First-principles data

[r²SCAN+rVV10 with HSE06 band edges] cubic BeTe(110)/cubic Si(110) interface: hole barrier from BeTe into Si = -0.332 eV, electron barrier from Si into BeTe = 0.936 eV
[r²SCAN+rVV10 with HSE06 band edges] cubic Li2S(111)/cubic InP(111)B interface, lattice match 2: hole barrier from Li2S into InP = -1.20 eV, electron barrier from InP into Li2S = 1.74 eV
[r²SCAN+rVV10 with HSE06 band edges] Pnnm FeAs2(101) on P213 ZrOS(100): hole barrier from FeAs2 into ZrOS = 1.52 eV, electron barrier from ZrOS into FeAs2 = -0.643 eV
[r²SCAN+rVV10 with HSE06 band edges] cubic LuN(100)/hexagonal Al5C3N(0001) interface: hole barrier from LuN into Al5C3N = -0.00235 eV, electron barrier from Al5C3N into LuN = -1.24 eV